Relaxed structures from a DFT study of interstitial H at the C core of the 30° Shockley partial in SiC (F-43m)

They can include metastable forms and reference structures, such as a clean host or a free molecule. Learned potentials proposed many of the starting structures, and made any amorphous part.

The defect in the dipole's cell (C288HSi288, charge -3, net moment 2 μB), relaxed in r2SCAN:
577
Lattice="16.4965 -15.1155 0.7512 15.6266 15.1155 -0.6638 0 0 12.3218" pbc="T T T"
C 9.608 7.229 -0.276
Si 20.341 5.352 -0.169
C 20.325 7.229 -0.172
Si 11.402 7.852 -0.192
Si 22.095 7.872 -0.226
C 11.422 9.749 -0.17
Si 13.269 2.821 -0.097
C 13.224 4.711 -0.147
C 18.575 4.717 -0.128
Si 15.002 5.338 -0.126
C 14.988 7.226 -0.135
Si 16.769 7.855 -0.129
C 16.775 9.741 -0.102
Si 13.217 10.37 -0.108
Si 18.558 10.372 -0.118
C 18.583 12.256 -0.063
Si 11.641 0.295 0.038
C 13.263 12.262 -0.036
Si 15.062 12.898 -0.014
C 9.928 -0.355 0.097
Si 9.969 -2.234 0.223
Si 20.631 -2.187 0.176
C 22.52 -5.333 0.315
C 24.321 -2.76 0.332
Si 8.249 -4.775 0.373
Si 24.312 -4.682 0.386
C 8.247 -2.939 0.374
C 6.464 -5.382 0.46
Si 4.745 -2.219 0.565
Si 26.146 -2.174 0.652
C 4.807 -0.332 0.689
C 31.661 -0.321 0.849
Si 3.091 0.309 0.753
Si 29.918 0.318 0.899
C 3.239 2.208 0.92
C 26.301 -0.285 0.954
Si 5.071 2.803 0.987
Si 26.522 2.894 1.138
C 5.1 4.71 1.06
C 26.546 4.764 1.171
Si 6.908 5.312 1.185
Si 8.709 7.869 1.238
C 8.775 2.143 1.308
C 24.751 2.347 1.256
C 10.525 4.699 1.323
Si 22.995 5.391 1.286
C 22.986 7.254 1.295
Si 10.558 2.797 1.379
Si 21.27 2.847 1.398
C 15.906 4.713 1.422
C 21.236 4.729 1.363
Si 12.312 5.329 1.377
Si 17.678 5.341 1.413
C 12.304 7.225 1.362
C 17.659 7.224 1.406
Si 14.092 7.85 1.403
Si 19.434 7.855 1.38
C 14.105 9.742 1.431
C 19.431 9.73 1.405
Si 15.893 10.371 1.448
C 23.086 -0.309 1.488
Si 19.601 0.32 1.547
C 14.187 2.197 1.465
C 19.516 2.206 1.461
Si 15.953 2.826 1.468
C 15.929 12.26 1.511
Si 17.721 12.9 1.5
C 12.548 -0.326 1.596
C 17.848 -0.317 1.58
Si 8.949 0.255 1.581
Si 14.289 0.309 1.569
Si 24.725 0.528 1.592
C 14.395 -12.901 1.695
Si 16.181 -12.27 1.676
C 16.229 -10.379 1.733
Si 18.019 -9.753 1.746
Si 16.223 -4.717 1.738
C 16.177 -2.833 1.686
Si 12.613 -2.209 1.694
Si 17.945 -2.203 1.682
Si 12.691 -9.735 1.781
C 12.693 -7.857 1.798
C 18.032 -7.862 1.766
Si 14.467 -7.229 1.766
Si 19.823 -7.239 1.802
C 14.45 -5.347 1.752
C 19.812 -5.346 1.781
Si 10.892 -4.733 1.807
Si 21.6 -4.714 1.828
C 10.868 -2.86 1.76
C 21.557 -2.823 1.762
Si 23.334 -2.161 1.785
C 23.416 -7.886 1.916
Si 9.14 -7.249 1.888
C 9.135 -5.395 1.894
Si 7.359 -2.291 1.931
C 7.354 -0.491 1.892
C 25.219 -5.33 1.963
Si 5.58 -4.755 2.022
Si 27.025 -4.729 2.111
C 5.583 -2.897 2.068
C 27.063 -2.833 2.188
Si 28.881 -2.217 2.264
C 2.17 -0.321 2.27
Si 0.435 0.316 2.321
Si 5.778 0.267 2.271
C 29.023 -0.322 2.419
Si 27.292 0.323 2.506
C 5.968 2.168 2.534
C 27.376 2.224 2.647
Si 25.661 5.39 2.733
Si 7.811 2.735 2.779
Si 23.889 2.95 2.824
C 7.811 4.667 2.76
C 23.877 4.801 2.815
Si 9.604 5.316 2.836
C 9.608 7.229 2.805
C 22.164 2.226 2.938
C 13.224 4.71 2.933
Si 20.342 5.352 2.911
C 14.988 7.225 2.946
C 20.325 7.229 2.908
Si 11.401 7.853 2.889
Si 22.096 7.87 2.854
C 11.42 9.752 2.911
Si 22.221 0.334 3.038
C 11.496 2.186 2.956
C 16.858 2.199 3.02
Si 13.266 2.82 2.984
Si 18.617 2.833 2.996
C 18.575 4.717 2.952
Si 15.001 5.337 2.955
Si 16.768 7.854 2.951
C 16.775 9.74 2.978
Si 13.215 10.372 2.974
Si 18.557 10.372 2.961
C 13.257 12.265 3.048
C 18.582 12.255 3.015
C 15.192 -0.319 3.124
C 20.488 -0.309 3.114
Si 11.621 0.294 3.112
Si 16.943 0.313 3.106
Si 15.059 12.899 3.068
C 17.052 -12.902 3.203
Si 18.856 -12.276 3.217
C 13.513 -2.839 3.242
C 18.857 -2.832 3.246
Si 15.27 -2.203 3.213
C 9.899 -0.35 3.161
Si 13.527 -12.265 3.255
C 13.567 -10.376 3.305
C 18.903 -10.382 3.284
Si 20.706 -9.768 3.341
Si 15.348 -9.748 3.283
C 15.356 -7.861 3.303
Si 17.138 -7.233 3.303
C 11.787 -5.356 3.34
C 17.123 -5.347 3.287
Si 13.552 -4.718 3.292
Si 18.903 -4.718 3.303
Si 9.961 -2.228 3.297
Si 20.628 -2.193 3.262
C 10.032 -7.863 3.412
C 20.722 -7.866 3.355
Si 11.802 -7.23 3.35
Si 22.517 -7.242 3.429
C 22.522 -5.33 3.395
C 8.238 -2.928 3.446
C 24.33 -2.75 3.409
C 6.464 -5.384 3.539
Si 8.245 -4.769 3.451
Si 24.315 -4.679 3.465
Si 4.743 -2.221 3.641
Si 26.175 -2.186 3.73
C 4.795 -0.334 3.761
Si 3.084 0.31 3.826
C 31.652 -0.321 3.934
C 26.415 -0.318 4.047
Si 29.905 0.317 3.99
Si 24.77 0.527 3.955
C 3.237 2.209 3.998
Si 5.068 2.806 4.065
C 5.099 4.712 4.139
Si 26.536 2.902 4.222
C 24.78 2.341 4.341
C 26.552 4.769 4.25
Si 6.908 5.311 4.264
Si 8.709 7.869 4.318
C 8.775 2.146 4.387
C 10.525 4.699 4.404
C 21.235 4.731 4.444
Si 22.993 5.394 4.375
C 12.304 7.225 4.442
C 22.985 7.257 4.379
C 14.185 2.196 4.546
C 19.513 2.207 4.541
Si 10.556 2.797 4.458
Si 15.953 2.825 4.548
Si 21.267 2.848 4.482
C 15.905 4.712 4.503
Si 12.312 5.329 4.457
Si 17.678 5.341 4.493
C 17.659 7.224 4.487
Si 14.092 7.85 4.483
Si 19.434 7.855 4.46
C 14.105 9.741 4.511
C 19.431 9.731 4.484
Si 15.893 10.37 4.528
C 23.195 -0.273 4.594
Si 14.283 0.308 4.647
Si 19.59 0.32 4.636
C 15.93 12.26 4.59
Si 17.722 12.899 4.578
C 12.537 -0.326 4.672
C 17.841 -0.317 4.663
Si 8.928 0.254 4.662
C 14.39 -12.902 4.776
Si 16.179 -12.271 4.756
C 16.228 -10.379 4.814
Si 18.019 -9.752 4.826
C 18.033 -7.86 4.847
Si 14.468 -7.228 4.847
C 14.45 -5.347 4.833
Si 16.223 -4.718 4.819
C 10.861 -2.856 4.838
C 16.176 -2.834 4.767
C 21.574 -2.81 4.842
Si 12.609 -2.209 4.773
Si 17.943 -2.203 4.763
Si 12.695 -9.732 4.862
C 12.695 -7.855 4.879
Si 19.825 -7.236 4.882
C 19.816 -5.341 4.861
Si 10.89 -4.73 4.886
Si 21.607 -4.706 4.908
Si 23.362 -2.143 4.872
C 23.416 -7.886 4.996
Si 9.139 -7.245 4.97
C 9.131 -5.387 4.974
C 25.218 -5.33 5.043
Si 7.352 -2.258 5
C 7.349 -0.475 4.973
Si 5.58 -4.752 5.1
C 5.582 -2.894 5.144
Si 27.023 -4.73 5.196
C 27.058 -2.834 5.281
C 2.174 -0.322 5.349
Si 5.785 0.268 5.317
Si 28.874 -2.211 5.352
Si 0.438 0.315 5.401
C 28.999 -0.315 5.52
Si 27.246 0.336 5.604
C 5.964 2.172 5.609
C 27.375 2.23 5.732
C 7.81 4.666 5.841
Si 25.658 5.386 5.812
Si 7.807 2.735 5.853
Si 23.894 2.907 5.893
C 23.882 4.777 5.89
Si 9.603 5.316 5.915
C 9.608 7.229 5.885
Si 22.095 7.872 5.935
C 11.496 2.185 6.037
C 22.16 2.227 6.014
C 13.223 4.71 6.014
C 18.574 4.717 6.033
Si 15.001 5.337 6.035
Si 20.341 5.352 5.992
C 14.988 7.226 6.026
C 20.324 7.23 5.989
Si 11.402 7.852 5.969
Si 16.768 7.854 6.032
C 11.422 9.749 5.991
Si 18.556 10.371 6.041
Si 22.255 0.344 6.101
C 16.857 2.199 6.101
Si 13.266 2.82 6.064
Si 18.617 2.833 6.077
C 16.774 9.74 6.058
Si 13.217 10.37 6.053
C 13.263 12.262 6.126
C 18.581 12.255 6.096
Si 15.063 12.898 6.147
C 9.899 -0.352 6.238
C 15.188 -0.319 6.204
C 20.503 -0.303 6.178
Si 11.622 0.295 6.193
Si 16.94 0.313 6.186
C 17.053 -12.902 6.283
Si 13.525 -12.265 6.338
Si 18.856 -12.276 6.296
C 13.511 -2.838 6.321
C 18.859 -2.83 6.325
Si 15.269 -2.203 6.293
Si 20.631 -2.187 6.338
C 13.567 -10.376 6.386
C 18.904 -10.382 6.365
Si 20.705 -9.767 6.42
Si 15.348 -9.748 6.364
C 15.357 -7.861 6.383
C 20.721 -7.867 6.436
Si 11.801 -7.23 6.43
Si 17.138 -7.232 6.384
C 11.785 -5.356 6.419
C 17.124 -5.346 6.367
Si 13.551 -4.718 6.372
Si 18.904 -4.717 6.383
Si 9.96 -2.227 6.377
C 10.03 -7.864 6.491
Si 22.516 -7.243 6.509
C 22.52 -5.333 6.476
Si 8.242 -4.764 6.53
Si 24.312 -4.682 6.547
C 8.229 -2.917 6.521
C 24.321 -2.76 6.493
C 6.462 -5.381 6.619
Si 4.741 -2.226 6.715
Si 26.146 -2.174 6.813
C 4.805 -0.335 6.826
Si 3.087 0.309 6.904
C 31.662 -0.321 7.012
C 26.301 -0.285 7.115
Si 29.919 0.318 7.061
C 3.239 2.208 7.078
Si 5.068 2.812 7.14
C 5.099 4.714 7.219
Si 26.522 2.894 7.299
C 26.546 4.764 7.332
Si 6.908 5.312 7.344
C 24.751 2.347 7.417
Si 22.994 5.392 7.447
Si 8.709 7.869 7.399
C 8.771 2.141 7.467
Si 10.557 2.797 7.538
C 10.523 4.698 7.484
C 21.236 4.73 7.524
Si 12.312 5.329 7.538
C 12.304 7.225 7.523
C 22.985 7.256 7.456
Si 19.434 7.854 7.541
C 23.086 -0.309 7.649
C 14.185 2.197 7.626
C 19.516 2.206 7.622
Si 15.952 2.825 7.628
Si 21.27 2.847 7.559
C 15.905 4.712 7.583
Si 17.678 5.341 7.574
C 17.658 7.224 7.567
Si 14.092 7.85 7.564
C 14.105 9.742 7.592
C 19.429 9.73 7.565
Si 15.894 10.371 7.609
C 17.848 -0.317 7.741
Si 8.957 0.259 7.735
Si 14.283 0.309 7.728
Si 19.601 0.32 7.708
C 15.931 12.261 7.672
Si 17.724 12.899 7.661
Si 16.182 -12.27 7.837
C 16.177 -2.833 7.847
Si 17.945 -2.203 7.843
C 12.539 -0.325 7.753
Si 24.725 0.528 7.753
C 14.395 -12.901 7.856
C 16.229 -10.38 7.895
Si 18.02 -9.753 7.907
Si 12.692 -9.735 7.942
C 18.032 -7.862 7.928
Si 14.468 -7.229 7.927
C 14.45 -5.347 7.913
C 19.813 -5.346 7.942
Si 16.223 -4.718 7.899
C 10.86 -2.856 7.918
C 21.558 -2.823 7.923
Si 12.608 -2.208 7.853
Si 23.334 -2.161 7.945
C 12.693 -7.857 7.959
Si 9.138 -7.244 8.048
Si 19.823 -7.239 7.963
Si 10.889 -4.73 7.966
Si 21.6 -4.714 7.989
C 23.416 -7.886 8.077
C 9.129 -5.386 8.053
C 25.22 -5.33 8.124
Si 7.354 -2.314 8.086
Si 5.577 -4.759 8.181
C 5.58 -2.899 8.223
C 7.356 -0.485 8.217
Si 27.025 -4.729 8.271
C 27.063 -2.833 8.349
Si 28.881 -2.217 8.426
C 2.179 -0.321 8.431
Si 5.718 0.28 8.383
Si 0.439 0.315 8.483
C 29.023 -0.322 8.581
Si 27.293 0.323 8.667
C 5.961 2.169 8.686
C 27.376 2.224 8.808
Si 7.809 2.736 8.939
C 7.81 4.665 8.922
Si 25.661 5.391 8.893
Si 23.889 2.95 8.985
C 23.877 4.801 8.976
Si 9.604 5.316 8.997
C 9.608 7.228 8.966
Si 11.401 7.853 9.05
Si 22.096 7.871 9.016
C 11.496 2.186 9.118
C 22.163 2.227 9.099
Si 13.267 2.82 9.144
C 13.224 4.71 9.094
C 18.575 4.717 9.113
Si 15.002 5.337 9.116
Si 20.341 5.352 9.072
C 14.988 7.226 9.107
C 20.324 7.23 9.069
Si 16.769 7.854 9.112
C 16.776 9.741 9.139
C 11.42 9.752 9.072
Si 13.216 10.372 9.135
Si 18.558 10.371 9.123
Si 22.221 0.334 9.198
C 16.858 2.199 9.18
Si 18.617 2.833 9.156
C 13.259 12.265 9.209
C 18.586 12.255 9.177
Si 15.06 12.899 9.229
H 7.497 -0.453 9.323
C 9.897 -0.346 9.33
C 15.191 -0.319 9.282
C 20.488 -0.309 9.275
Si 11.623 0.295 9.275
Si 16.943 0.313 9.265
C 17.054 -12.903 9.364
Si 13.527 -12.265 9.416
Si 18.858 -12.278 9.378
C 18.904 -10.383 9.445
Si 15.348 -9.748 9.444
C 17.123 -5.347 9.448
C 13.511 -2.838 9.4
C 18.857 -2.832 9.407
Si 15.269 -2.203 9.373
Si 20.628 -2.193 9.423
C 13.567 -10.376 9.466
Si 20.706 -9.768 9.502
C 15.356 -7.861 9.464
C 20.722 -7.867 9.517
Si 11.802 -7.229 9.51
Si 17.138 -7.233 9.464
C 11.786 -5.355 9.499
Si 13.551 -4.718 9.452
Si 18.903 -4.718 9.464
Si 9.961 -2.227 9.46
C 10.032 -7.862 9.571
Si 22.517 -7.242 9.59
C 22.522 -5.331 9.556
Si 8.244 -4.766 9.616
Si 24.315 -4.679 9.626
C 8.232 -2.922 9.614
C 24.33 -2.75 9.57
C 6.462 -5.382 9.7
Si 4.747 -2.221 9.805
Si 26.175 -2.186 9.891
C 4.817 -0.332 9.921
Si 3.096 0.307 9.993
C 31.655 -0.321 10.096
Si 24.77 0.527 10.116
C 26.415 -0.318 10.208
Si 29.907 0.317 10.151
C 3.24 2.206 10.16
Si 5.068 2.804 10.228
C 5.1 4.71 10.3
Si 26.536 2.902 10.382
C 26.551 4.769 10.41
Si 6.908 5.311 10.427
C 24.78 2.341 10.502
Si 22.993 5.394 10.535
C 22.985 7.257 10.54
Si 8.709 7.869 10.48
C 8.776 2.143 10.555
Si 10.558 2.798 10.621
Si 21.267 2.848 10.642
C 10.525 4.699 10.565
C 21.234 4.731 10.605
Si 12.312 5.33 10.618
C 12.304 7.225 10.603
C 17.659 7.225 10.648
Si 14.093 7.85 10.644
Si 19.435 7.856 10.622
C 19.432 9.732 10.647
C 14.187 2.197 10.706
C 19.513 2.207 10.702
Si 15.954 2.825 10.709
C 15.906 4.713 10.663
Si 17.679 5.341 10.654
C 14.106 9.742 10.672
Si 15.894 10.371 10.689
Si 17.725 12.899 10.742
C 12.544 -0.326 10.832
C 17.841 -0.317 10.823
C 23.195 -0.273 10.755
Si 14.287 0.309 10.806
Si 19.59 0.32 10.797
C 15.932 12.26 10.751
C 14.391 -12.902 10.937
Si 16.18 -12.271 10.918
C 16.176 -2.834 10.927
Si 12.611 -2.209 10.934
Si 17.943 -2.203 10.924
Si 8.965 0.26 10.878
C 16.229 -10.38 10.975
Si 18.02 -9.753 10.988
Si 12.694 -9.732 11.022
C 12.695 -7.855 11.039
C 18.033 -7.861 11.008
Si 14.468 -7.228 11.008
Si 19.825 -7.237 11.044
C 14.45 -5.347 10.993
C 19.816 -5.342 11.022
Si 10.891 -4.732 11.047
Si 16.222 -4.718 10.979
C 10.863 -2.857 10.999
C 21.574 -2.81 11.003
Si 23.362 -2.143 11.033
Si 9.139 -7.248 11.129
C 9.133 -5.392 11.134
Si 21.606 -4.707 11.069
C 23.416 -7.887 11.157
C 25.218 -5.331 11.204
Si 7.361 -2.273 11.203
C 7.378 -0.478 11.23
Si 5.582 -4.752 11.265
C 5.586 -2.891 11.313
Si 27.023 -4.73 11.357
C 27.058 -2.834 11.442
Si 28.875 -2.211 11.513
C 2.181 -0.322 11.511
Si 5.793 0.267 11.514
Si 0.442 0.315 11.562
C 28.999 -0.315 11.68
Si 27.246 0.336 11.765
C 5.967 2.171 11.773
C 27.375 2.23 11.893
Si 7.808 2.737 12.022
C 7.811 4.667 12.002
Si 25.659 5.384 11.973
Si 23.894 2.907 12.054
C 23.881 4.776 12.051
Si 9.603 5.317 12.078
C 11.499 2.185 12.199
C 22.16 2.226 12.175
Si 18.617 2.833 12.238
C 20.503 -0.303 12.339
Si 16.941 0.313 12.347
Si 22.254 0.344 12.262
C 16.858 2.199 12.262
C 17.054 -12.903 12.444
C 15.191 -0.319 12.365
Si 13.525 -12.265 12.499
Si 18.858 -12.278 12.459
C 13.567 -10.376 12.547
C 18.904 -10.383 12.526
Si 15.347 -9.747 12.525
C 15.357 -7.861 12.544
Si 17.138 -7.232 12.544
C 17.124 -5.346 12.528
Si 13.551 -4.718 12.533
Si 18.904 -4.717 12.544
C 13.512 -2.839 12.481
C 18.859 -2.83 12.485
Si 15.27 -2.203 12.454
Si 20.706 -9.77 12.583
C 20.722 -7.868 12.597
Si 11.801 -7.231 12.59
C 11.786 -5.357 12.58
C 10.031 -7.866 12.651
Si 22.516 -7.243 12.67
